DFT results

[RPBE-D3//r²SCAN+rVV10] hydroxylated monoclinic ZrO2(-111) (4.5 bridging OH per nm²) with adsorbed SO2, molecularly adsorbed at 0.75 per nm² (remark: not checked against measurements; a bond of the surface opens): adsorption energy (negative if bound) = -0.95 eV
[RPBE on r²SCAN geometries] V2N (vanadium nitride) (space group P-31m), W_i (remark: not checked against measurements; it pushes an atom of V off its site): solution energy (against bulk W) = 6.27 eV
[ωB97M-V//ωB97X-D3(BJ)] formation of the ZrOCl⁺/Cl⁻ ion pair in electron collisions with free ZrOCl2 molecules (remark: not checked against measurements): thermochemical threshold energy at 0 K = 8.67 eV
[r²SCAN+rVV10] Ta(NMe2)5 adsorbed on bare monoclinic HfO2(-111), coverage 0.76 per nm², intact (remark: partly dissociated, with a bond stretched by over 18%): net Bader charge on the adsorbate = 0.01 e, vacuum level shift on adsorption = -1.02 eV
[r²SCAN with HSE06 band edges] beta-Si3N4, Pd_Si, μi = μi(pure element) for every species (remark: not checked against measurements): formation energy with Fermi level in mid gap = 7.91 eV, most stable charge with Fermi level in mid gap = -1 e
[HSE06 ΔSCF on r²SCAN geometries] amorphous In-Ga-Zn oxide (In:Ga:Zn = 2:1:1), O atom (neighbours Ga at 1.84 Å (which has 4 O), Zn at 1.92 Å (4 O), In at 2.17 Å (6 O), In at 2.59 Å (5 O); 2.63 Å from the defect) at an O vacancy (charge 0; the missing O was bonded to 2 In and 1 Ga; nearest metals In at 1.6 Å, In at 1.8 Å, In at 2.7 Å, Ga at 2.8 Å and Ga at 3.4 Å) (remark: not checked against measurements; a learned potential made the glass): core-level O 1s binding-energy shift (relative to its element's mean in the defect-free film) = 0.46 eV
[rev-vdW-DF2//r²SCAN+rVV10] otherwise clean (2×1)-Si(001) with a lone Ge atom right below the active site, reaction H* + H* → H2(g) (recombinative desorption) at neighbouring atoms of two dimers in one row (Si-H and Si-H), lateral cell area of 2.36 nm² (remark: r2SCAN+rVV10 missed its lab check on barriers; a bare dimer is flat rather than buckled in some state): activation barrier = 1.99 eV, reverse barrier (from the adsorbed products) = 0.03 eV
[r²SCAN+rVV10] Ca+Zr co-substituted AlN in the zinc blende structure (cation site fractions: Ca 8.33%, Zr 8.33%), cell and ions relaxed to zero stress, single Al40Ca4Zr4N48 SQS cell: effective coordination number of Al = 4.0, mean bond length of Al = 1.904 Å, effective coordination number of Zr = 4.0, mean bond length of Zr = 2.058 Å, effective coordination number of Ca = 4.0, mean bond length of Ca = 2.260 Å
[hybrid DFT (HSE06)] neodymium-doped tetragonal ZrO2 (space group P42/nmc) with Nd on 6.25% of its cation sites and compensating vacancies on 1.56% of its O sites, cell and ions relaxed to zero stress, single Zr30Nd2O63 SQS cell (remark: not checked against measurements): shortest edge of the pseudocubic cell = 5.108 Å, middle edge of the pseudocubic cell = 5.117 Å, longest edge of the pseudocubic cell = 5.203 Å
[HSE06 (partly with r²SCAN force constants) + T-matrix and Boltzmann transport] ZnInGaO4 (zinc indium gallium oxide) (space group R3m), Sn_Zn, ordered approximant, net defect charge +2 e, 1×10²⁶ defects/m³, e-ph scattering omitted (remark: the same calculation in r2SCAN missed its lab check on dopants that give free carriers; the defect's scattering is probably a little low; the real, disordered material conducts heat much less well): lattice thermal conductivity at 300 K (perpendicular to c) = 24.2 W/(m K), lattice thermal conductivity at 300 K (along c) = 17.7 W/(m K)
[DFT (r2SCAN)] amorphous In-Ga oxide (In:Ga = 1:1), O atom (bonded to 2 In and 1 Ga; 2.85 Å from the defect) at an O vacancy (charge 0; the missing O was bonded to 1 In and 2 Ga; nearest metals Ga at 1.4 Å, Ga at 1.6 Å, In at 2.6 Å, In at 3.8 Å and In at 3.9 Å) (remark: not checked against measurements; a learned potential made the glass; with the core hole its sign may differ): initial-state O 1s binding-energy shift (relative to its element's mean in the defect-free film) = -0.05 eV, initial-state O 1s binding-energy shift (relative to the same atom without the defect) = 0.23 eV
[harmonic transition-state theory on r²SCAN+rVV10//rev-vdW-DF2] surface reaction H2O(ads) + I(ads) → HI(ads) + OH(ads) on Ru(0001) (remark: the same calculation in rev-vdW-DF2 missed its lab check on barriers): log10 of the forward rate constant in s⁻¹ (200 °C, per site at unit coverages) = -7.2, log10 of the forward rate constant in s⁻¹ (300 °C, per site at unit coverages) = -3.8, log10 of the forward rate constant in s⁻¹ (400 °C, per site at unit coverages) = -1.4, log10 of the backward rate constant in s⁻¹ (300 °C, per site at unit coverages) = 13.0
[DFT (PBEsol)] CoSi (cobalt silicide) (space group P2_13), random vacancies on the Co sublattice, 12% of Co sites, equivalent to 6.2 per 100 total lattice sites: shortest distance from Co to the nearest Co = 2.64 Å, shortest distance from Co to the nearest Si = 2.22 Å, shortest distance from Si to the nearest Si = 2.51 Å
[ωB97X-D3(BJ)] transition structure for formation of Ir(CH3)F5 and Al(CH3)2F via gas-phase ligand exchange of IrF6 with Al(CH3)3, quartet path, step 2 of 2: Al-F distance (bond that the reaction forms) = 1.77 Å, Al-F Mayer bond order (bond that the reaction forms) = 0.68
[CCSD(T)//PBE0-D3(BJ)] gaseous ZrCl4, partial pressure 10 Pa in 100 Pa of N2 (remark: not checked against measurements): log10 of the equilibrium fraction of formula units that are monomers (100 °C) = 0.0, log10 of the equilibrium fraction of formula units that are monomers (200 °C) = 0.0, log10 of the equilibrium fraction of formula units that are monomers (300 °C) = 0.0, log10 of the equilibrium fraction of formula units that are monomers (400 °C) = 0.0
[rev-vdW-DF2] amorphous SiO2 with 4.1 OH per nm², band of the antisymmetric C-H stretch of CH2 bonded to two C (mixed with the antisymmetric C-H stretch of CH2 bonded to C and Si; one mode per cell) at the reacting site after the step O-H* + Si(nPr)(OMe)3 → O-Si(nPr)(OMe)2* + MeOH, 1.5 nm² cell (remark: one small patch, and a learned potential made the glass; the product may have lower forms): mean length of the stretching bonds = 1.105 Å
[rev-vdW-DF2] SiO adsorbed on the (110) facet of Mo3Si with Si as the terminating layer (remark: this method missed its lab check on binding energies): harmonic free energy of adsorption at 10 Pa (200 °C) = -1.48 eV, harmonic free energy of adsorption at 10 Pa (300 °C) = -1.24 eV, harmonic free energy of adsorption at 10 Pa (400 °C) = -1.00 eV
[DD-PBE0 on HSE06 geometries] c-In2O3, nearest-neighbor Si_In–N_O pair, charge +1, spin 1/2, on the In site with 6 O at a mean 2.19 Å, about C1 symmetry, nucleus: In with 5 O at 2.13 to 2.40 Å and 1 N at 2.14 Å, 2.14 Å from the atom with the most spin (remark: this charge is never the stable one; the isotropic part lacks core polarization): isotropic ¹¹⁵In hyperfine coupling a = -203 MHz, axial ¹¹⁵In hyperfine coupling b (A∥ = a + 2b) = -4.15 MHz
[ωB97X-D3(BJ)] bimolecular gas-phase abstraction step H + SiHCl3 → SiHCl2 + HCl: reaction entropy at 298 K and 1 bar = 54.8 J/(mol K), zero-point contribution to the reaction enthalpy = 9.7 kJ/mol
[r²SCAN on HSE06 geometries] diamond cubic Si, Cd_i, charge +1, spin 1/2, about Td symmetry, nucleus: Si with 4 Si at 2.35 to 2.46 Å and 1 Cd at 2.80 Å, 2.8 Å from the atom with the most spin, mean of 6 alike (remark: this charge is never the stable one; probably depends on the cell's size): net spin on the atom (in its Voronoi cell) = 0.012 electrons
[rev-vdW-DF2] indium replacing one host atom in the outermost plane of the rhodium (111) surface (remark: this method missed its lab check on pure metals): substitution energy (In taken from gaseous InH3 minus 3/2 H2, Rh returned to solid Rh) = -3.71 eV, segregation energy (from the like site 4.3 Å deep, negative if this site is favored) = -1.57 eV
[ωB97M-V/SMD//B3LYP-D4] the aqueous cleavage of the Si-O bond of SiF3-OSiH3 (a cluster model of SiO2) by HF with H3O⁺, 3 further explicit waters, etchant at 1 mol/L, its parts already together, associative path (remark: this method missed its lab check): electronic energy of the product complex relative to the separated reactants = -43.6 kJ/mol
[harmonic transition-state theory on optB88-vdW//rev-vdW-DF2] the reaction AlCpCl2* → AlCl2* + (Cp)* on Al/Ni-terminated NiAl(110) (remark: the same calculation in rev-vdW-DF2 missed its lab check on barriers): log10 of the forward rate constant in s⁻¹ (200 °C) = 7.4, log10 of the forward rate constant in s⁻¹ (300 °C) = 8.2, log10 of the forward rate constant in s⁻¹ (400 °C) = 8.7, log10 of the backward rate constant in s⁻¹ (300 °C, per site at unit coverages) = 10.2, log10 of the reaction probability per collision from the gas (300 °C) = 0.0
[HSE06-D3(BJ) on r²SCAN+rVV10 geometries] free-standing porous h-BN monolayer (one six-atom ring missing, 6 edge atoms capped with one H each) interacting with a single N2 molecule (remark: r2SCAN+rVV10 missed its lab check on the few such cases measured): adsorption energy (in its physisorption well, negative if bound) = -0.099 eV
[CCSD(T)//ωB97X-D3(BJ)] gas-phase dissociative electron attachment e⁻ + PbMe2 → PbMe⁻ + CH3 (remark: not checked against measurements): thermochemical threshold energy at 0 K = 1.21 eV
[HSE06 on r²SCAN geometries] Ti2AlC (titanium aluminum carbide) (space group P6_3/mmc), vacancy-mediated migration of Mo, substitutional on the Al site, paired with V_Al (remark: not checked against measurements; an upper bound; a hybrid on so coarse a k-mesh is unreliable in a metal; activation energies built on it missed their lab check): migration barrier (within the (001) plane) = 1.01 eV
[LAK on r²SCAN geometries] amorphous In-Ga-Zn oxide (In:Ga:Zn = 3:1:2), O atom (neighbours Zn at 1.92 Å (which has 4 O), Zn at 1.92 Å (4 O), In at 2.13 Å (6 O); 2.59 Å from the defect) with the most spin in its sphere at interstitial H (charge 0; as H on metal; nearest metals Zn at 1.7 Å, Zn at 1.8 Å, Zn at 3.0 Å, In at 3.6 Å and In at 3.7 Å) (remark: a learned potential made the glass; the structure isn't a minimum in HSE06; this form is never the stable one in HSE06): isotropic ¹⁷O hyperfine coupling = -39.0 MHz, principal ¹⁷O hyperfine value (smallest in size) = -8.0 MHz, principal ¹⁷O hyperfine value (middle in size) = -8.0 MHz, principal ¹⁷O hyperfine value (largest in size) = -101 MHz
[r²SCAN+rVV10] pyridine adsorbed on amorphous Al2O3 with 7.2 OH per nm², coverage 0.90 per nm², intact (remark: one small patch, and a learned potential made the glass; the surface is metastable, as it has a lower form): deformation energy of the surface = 0.59 eV, deformation energy of the adsorbate = 0.03 eV, interaction energy of the deformed adsorbate and surface = -2.08 eV, nonlocal dispersion term of the adsorption energy = -0.29 eV
[PW6B95-D3(BJ)//ωB97X-D3(BJ)] gas-phase reaction Hf(MeCp)2(CH3)2 + cyclo[CH2SiH2CH2SiH2] → Hf(CH2SiH2CH2SiH2CH3)(MeCp)2(CH3), second reactant: a molecular model of a carbosilane ring of two Si; surface modeled: a low-k organosilicate (remark: not checked against measurements; another of the model's groups binds in the highest saddle, which may lie too low): activation enthalpy at 298 K (from separated reactants, singlet path) = 126.5 kJ/mol
[r²SCAN+rVV10] Ce-doped t-Hf0.5Zr0.5O2 (P42/nmc, 6.25% Ce on cation sites), on a (111) polar-phase template at 0% epitaxial strain, in its own energetically favored orientation, one Hf15Zr15Ce2O64 quasirandom configuration: mean Bader charge of Ce = 2.42 e, mean Bader charge of Hf = 2.74 e, mean Bader charge of Zr = 2.70 e, mean Bader charge of O = -1.35 e
[rev-vdW-DF2] Si-terminated TaSi2(10-12) with one Ta atom 3.3 Å below the surface replaced by B, B does not stay on-site when relaxed (remark: metastable, as the impurity lies lower away from the site): height of B above the clean surface's top atoms = -3.23 Å, displacement of B from the lattice site = 1.18 Å, distance from B to the nearest Si = 2.04 Å, Bader charge of B = -1.35 e, largest displacement of a host atom = 1.06 Å
[r²SCAN + Boltzmann transport with a constant relaxation time] intermetallic MoPt2 (space group Immm), r2SCAN-relaxed structure, a < b < c (remark: this method missed its lab check on Hall coefficients for a constant mean free path; the lattice has imaginary phonons at 295 K in one or more functionals; so anisotropic that a polycrystal's value can lie far from the mean): ordinary weak-field Hall coefficient at 295 K (negative if electron-like) (field along a) = 4.08 ×10⁻¹⁰ m³/C, ordinary weak-field Hall coefficient at 295 K (negative if electron-like) (field along b) = 0.895 ×10⁻¹⁰ m³/C, ordinary weak-field Hall coefficient at 295 K (negative if electron-like) (field along c) = 1.81 ×10⁻¹⁰ m³/C, ordinary weak-field Hall coefficient at 295 K (negative if electron-like) (averaged over directions) = 2.26 ×10⁻¹⁰ m³/C